Simulation summary

[DFT-r2SCAN] an extra Cu atom in hydrogenated amorphous silicon carbide (SiC:H) with 42% H, charge -1, mean over cells' lowest sites (remark: this method missed its lab check; the glass is a bond-switching model): distance from Cu to its nearest neighbor = 1.70 Å
[rev-vdW-DF2] Al(C₂H₅) adsorbed on Al₃Sc(111) exposing both Al and Sc atoms: shortest Al(adsorbate)–Al(surface) bond length = 2.58 Å, aluminum–carbon bond length in the adsorbate = 1.98 Å, carbon–hydrogen bond length in the adsorbate = 1.10 Å, intramolecular C–C bond length of the adsorbed species = 1.54 Å
[HSE06-D3(BJ)//r2SCAN+rVV10] amorphous HfO₂ with 6.7 OH/nm², reaction Hf(NMe2)4 → HfC8H24N4(H)* (in which the surface's O-H bond parts, with what it took from the surface in brackets; Hf(NMe2)4 = tetrakis(dimethylamido)hafnium) at a full inhibitor layer of chlorotrimethylsilane (bound by SiMe3Cl + H* → SiC3H9* + HCl; 2.5 per nm²), less one molecule per cell,, 1.19 nm² periodic slab model (remark: not checked against measurements; a product has no bond to the surface, and might desorb; one patch of a glass that a learned potential made): reaction energy to the adsorbed products, relative to the separated reactants = -1.16 eV
[DFT-PBEsol] Ni₂Al₃ (space group P3̄m1), fluorine displaced off-center from the nickel lattice site (remark: not checked against measurements): formation energy relative to the most stable F site in the extreme Ni-rich limit, where a native defect has zero formation energy = 0.00 eV, formation energy relative to the most stable F site in the extreme Al-rich limit, where a native defect has zero formation energy = 0.00 eV, defect formation energy relative to the lowest-energy F site, with chemical potentials halfway between their extremes = 0.00 eV
[r2SCAN+rVV10 on rescaled rev-vdW-DF2 geometries] Si-terminated (021) surface of C49-TiSi₂ containing one B-on-Ti point defect at a depth of 1.3 Å, axes a < c < b, B relaxes off the site (remark: the same calculation in rev-vdW-DF2 missed its lab check on pure metals; the real surface would probably be partly covered by its own adatoms; a host atom moved far off its site; metastable, as a structure with a displaced host atom lies lower): ΔE_sub (B from BH₃(g) − 3/2 H₂(g), Ti to Ti(s)) = 2.54 eV
[ωB97M-V//PBE0-D3(BJ)] gas-phase reaction Bi(OtBu)3 + H2O → Bi(OH)(OtBu)2 + tBuOH (remark: not checked against measurements): enthalpy change of the reaction at 298 K = 1.9 kJ mol⁻¹, free energy change ΔG for the reaction at 298 K, 1 bar = -9 kJ mol⁻¹, free energy change ΔG for the reaction at 500 K, 1 bar = -19 kJ mol⁻¹, free energy change ΔG for the reaction at 700 K, 1 bar = -30 kJ mol⁻¹
[DFT-HSE06] m-zirconia, Mn_Zr center, charge-state-specific ground-state geometry (remark: the supercell may bias an open shell's anisotropy; not checked against measurements): P_min (q = 0), lowest principal value of the elastic dipole tensor P_ij (P > 0 for expansion) = -17.1 eV, intermediate eigenvalue of the elastic dipole tensor in charge state 0 (positive for lattice expansion) = -7.3 eV, maximum eigenvalue of the elastic dipole tensor P_ij for q = 0 (positive = expansive) = -1.8 eV
[DFT-r2SCAN] polar orthorhombic (Pca21) HfO2 with Ta on 12.5% of the cation sites and compensating vacancies on 3.12% of the cation sites, stress-free, one quasi-random Hf27Ta4O64 cell, uniform polarization reversal with the polar and spacer layers swapping roles (remark: the same calculation in r2SCAN+rVV10 missed its lab check; real films switch at far lower fields): intrinsic switching field from the maximum slope of the energy path, forward = 13.9 MV/cm, backward-switching intrinsic E_c, from the steepest gradient of the energy–polarization path = 24.0 MV/cm
[HSE06 on r2SCAN geometries] amorphous In-Ga-Zn-O (In:Ga:Zn = 2:1:3), H atom (neighbours Zn at 1.67 Å (which has 3 O), In at 1.96 Å (4 O); nearest O at 2.57 and 2.77 Å) at interstitial H (charge -1; as H on metal; nearest metals Zn at 1.7 Å, In at 2.0 Å, Zn at 3.0 Å, In at 3.0 Å and Zn at 3.5 Å) (remark: such values missed their lab check, which had only other elements; a learned potential made the glass; usually not the lowest form at this charge): C_Q(²H) = 0.064 MHz, electric field gradient asymmetry parameter = 0.23
[LC-ωPBE-D3(BJ)/SMD//B3LYP-D4 with no outer waters] reaction [Ca(H₂O)₉]²⁺ + C₅H₇O₂⁻ ⇌ [Ca(C₅H₇O₂)(H₂O)₅]⁺ + 4 H₂O in aqueous solution, ligand, in any protonation state: acetylacetonate (remark: the same calculation in ωB97M-V/SMD missed its lab check; the method's mean absolute error on like measurements is 8.8 log units): base-10 logarithm of the binding constant K at 25 °C = 15.2
[DFT-r2SCAN] adsorbate-free buckled-dimer Si(100)-p(2×2) surface, one impact of a neutral 50 eV Ar atom, incident at 75° from the normal, on a line that passes 0.90 Å from Si at the top and 1.96 Å from Si 0.7 Å below the top, slab at 0 K (remark: not checked against measurements; one trajectory, not a mean; too near zero to tell its sign): E(relaxed slab) + E(departed species at rest) − E(initial slab) − E(free projectile) = 0.01 eV
[PBEsol ΔSCF on r2SCAN+rVV10 geometries] (2×2)-O_fcc/Ir(111) at θ_O = 0.25, I atom (bonded to 3 Ir of the surface) of reacted SiH2I2 (split into HISi (on Ir and O), OH (with O from the slab, with no bond to the surface) and I (on Ir)), areal coverage of 0.98 per square nanometer (remark: not checked against measurements; other products may be lower): ΔBE(I 3d5/2) vs. I bonded to Si in SiH₂I₂(g) (adsorbate-free surface work function Φ added) = -1.43 eV
[r2SCAN+rVV10] iridium cluster containing 2 atoms, supported on silver(111), energetically preferred 3D or upright adsorption geometry: shortest intracluster Ir–Ir distance = 2.24 Å, minimum distance to surface Ag atoms = 2.57 Å, Bader net charge on the supported cluster (positive = electron-deficient) = -0.27 e, total Hirshfeld spin moment of the cluster = 3.0 Bohr magnetons, cluster/support interaction energy with the isolated cluster kept at its adsorbed geometry (positive for attraction) = 2.94 eV
[ωB97M-V//ωB97X-D3(BJ)] gas-phase dissociation ZnCl2(NCMe)⁻ (in loosely held pieces) → ZnCl(NCMe) + Cl⁻, NCMe: acetonitrile (remark: not checked against measurements): dissociation energy D_0 = 2.02 eV
[r2SCAN+rVV10] reconstructed fluorinated wurtzite ZnO(101̄0) surface bearing F, after adsorption of 3.0 HF molecules per nm², removal of one surface atom as ZnF2(g), in-plane supercell area: 1.34 nm2 (remark: not checked against measurements; a rebuilt layer, which a real surface needn't reach; an upper bound): removal energy of the most easily removed site found, with surface species providing any ligands = 3.54 eV
[ωB97M-V//ωB97X-D3(BJ)] gaseous GaMe3(NHMe2), name: (dimethylamine)trimethylgallium: C 2p contribution to the orbital from which the electron is removed in vertical ionisation = 75 %, Ga 4p contribution to the orbital from which the electron is removed in vertical ionisation = 11 %, H 1s contribution to the orbital from which the electron is removed in vertical ionisation = 7 %, C 2s contribution to the orbital from which the electron is removed in vertical ionisation = 5 %, r.m.s. radius of the orbital that loses an electron on vertical ionisation = 1.9 Å
[optB88-vdW//rev-vdW-DF2] formation of Al* and N(CH₃)₃* from Al(N(CH₃)₃)* over the Al-terminated (100) facet of RuAl (remark: the same calculation in rev-vdW-DF2 missed its lab check; only an estimate, as no saddle converged): forward activation barrier from the adsorbed reactant = 0.18 eV
[PBE0-D3(BJ)//ωB97X-D3(BJ)] gas-phase dissociative electron attachment e⁻ + SiMe2(iBu) → SiMe(iBu)⁻ + CH3 (remark: not checked against measurements): thermodynamic threshold energy at 0 K = 2.18 eV
[LDA on r2SCAN geometries] Ir₃Ta (space group Pm3̄m), antiphase domain boundary on (111), fault vector 1/2[11̄0] (remark: the same calculation in r2SCAN missed its lab check): planar fault energy = 799 mJ/m²
[DFT-r2SCAN] amorphous indium gallium oxide (3:1 In:Ga) with one O replaced by F, site: O, original coordination: 3 In (2.14, 2.19, 2.28 Å), Fermi level: CBM, reference states: ½F₂ and ½O₂ (remark: a learned potential made the glass; not checked against measurements; one site in one model; in a larger cell the conduction band may take its electrons): defect formation energy, q = -1 = 1.84 eV
[HSE06 on r2SCAN geometries] amorphous InGaZnO4 of low density (5.53 g/cm³), O atom (bonded to 3 Ga; 3.86 Å from the defect) at interstitial H (charge +1; as a hydroxyl; nearest metals In at 2.6 Å, Ga at 2.6 Å, In at 3.0 Å, Ga at 3.0 Å and Zn at 3.5 Å) (remark: such values missed their lab check; a learned potential made the glass; includes a lasting rearrangement of the glass): oxygen-17 quadrupolar coupling C_Q = 4.94 MHz
[DFT-r2SCAN] tetragonal (P42/nmc) ZrO2 with Sc on 6.25% of the cation sites and compensating vacancies on 1.56% of the O sites, clamped to the polar phase's (111) plane at -2% biaxial strain, in its own lowest orientation, one quasi-random Zr30Sc2O63 cell (remark: not checked against measurements): computed E_g (counting any defect levels) = 4.5 eV
[DFT-r2SCAN] Ta at the (202̄1)[12̄10] symmetric tilt grain boundary in hcp Ru, solute coverage 1.39 atoms/nm² (remark: this method missed its lab check): min. E_seg, E(most stable segregation site) − E(most stable site in bulk Ru) = -0.54 eV
[B2GP-PLYP-D3(BJ)//ωB97X-D3(BJ)] gas-phase dissociation Si2Me6 → SiMe2(SiMe3) + CH3 (remark: not checked against measurements): dissociation energy at 0 K = 3.65 eV
[transition-state theory on rev-vdW-DF2//r2SCAN+rVV10] pristine Mo(110), reaction AlEt3 → AlEt2* + Et* (AlEt3 = triethylaluminium) at a full inhibitor layer of butanethiol (bound by BuSH → C4H9S* + ½ H2; 5.9 per nm²), 1.54 nm² surface unit cell, gas-phase pressure of 10 Pa (remark: not checked against measurements; a higher saddle may lie on the way; an unconfirmed saddle; the inhibitors move aside, over an unknown barrier; the product can fall back, so it assumes a further step that takes 1 s; with estimated vibrations): log10 of the site-normalized net reaction rate in s⁻¹ at 150 °C, with competing channels neglected = -40.0, log10 of the site-normalized net reaction rate in s⁻¹ at 250 °C, with competing channels neglected = -35.3, log10 of the site-normalized net reaction rate in s⁻¹ at 350 °C, with competing channels neglected = -32.0
[HSE06 on r2SCAN geometries] amorphous In-Ga-Zn oxide (In:Ga:Zn = 1:3:2), Ga atom (bonded to 4 O; 3.62 Å from the defect) at an O vacancy (charge +2; the missing O was bonded to 1 Ga and 2 Zn; nearest metals Zn at 2.4 Å, Zn at 2.6 Å, Ga at 2.8 Å, Ga at 3.4 Å and Ga at 3.4 Å) (remark: such values missed their lab check; a learned potential made the glass): ⁷¹Ga quadrupolar coupling constant C_Q = -16.0 MHz
[r2SCAN-D4//ωB97X-D3(BJ)] the gas-phase dissociative ionization e⁻ + C2F5I → CF3CFI⁺ + F + 2 e⁻, parent molecule: pentafluoroiodoethane: thermodynamic threshold energy at 0 K = 13.34 eV
[r2SCAN+rVV10//rev-vdW-DF2] rhodium pentafluoride (space group P2₁/c) (remark: not checked against measurements; open d shells are described poorly without a U): G_f at 200 °C vs. solid Rh and F₂ gas at 1 bar (harmonic) = -1.225 eV atom⁻¹, G_f at 300 °C vs. solid Rh and F₂ gas at 1 bar (harmonic) = -1.162 eV atom⁻¹, G_f at 400 °C vs. solid Rh and F₂ gas at 1 bar (harmonic) = -1.099 eV atom⁻¹
[RPBE//rev-vdW-DF2] dissociation of adsorbed CH₃O into adsorbed HCHO and H on the Al/Ir-terminated IrAl(110) surface: forward activation barrier from the adsorbed reactant = 1.01 eV
[binary-encounter-Bethe (BEB) theory on Hartree-Fock orbitals with an ωB97M-V threshold] gaseous AsH2(NCO), name: (isocyanato)arsine (remark: not checked against measurements): total electron impact ionisation cross-section at 100 eV = 8.09 Å², total electron impact ionisation cross-section at 200 eV = 6.54 Å², total electron impact ionisation cross-section at 500 eV = 3.89 Å², total electron impact ionisation cross-section at 1000 eV = 2.38 Å²
[r2SCAN-D4//PBE0-D3(BJ)] gas-phase reaction Y(OEt)3 + H2O → Y(OH)(OEt)2 + EtOH (remark: not checked against measurements; the saddle lies below the separated products; the reactants first form a complex; the barrier from the reactants' complex may be much higher): enthalpy of activation at 298 K (one step, relative to separated reactants) = -85.5 kJ mol⁻¹
[RPBE ΔSCF on r2SCAN+rVV10 geometries] bare Co(0001) surface, O atom (bonded to 3 Co of the surface; one of 2 alike) of reacted O2 (split into 2 × O (on Co)), areal coverage of 1.19 per square nanometer (remark: not checked against measurements; other products may be lower): O 1s BE shift from O with 2 bonded H neighbors in H₂O vapor (WF of the adsorbate-free surface added) = -5.62 eV